We ran DFT (PBEsol) on a Fe2CoNi(110) slab in No. 47 (6.1 Å thin film) and found that its net magnetic moment μ is 1.90 μB per atom.
When a GdVO4(110) slab in No. 141 (10.3 Å thin film) is calculated with DFT (PBE), the net magnetic moment μ is 1.17 μB per atom.
We ran DFT (PBE) on TiAlO3 in R3c and found that its net magnetic moment μ is 0.20 μB per atom.
When a TiBrCl(100) slab in No. 129 (4.4 Å thin film) is calculated with DFT-LDA, the net magnetic moment μ is 0.67 μB per atom.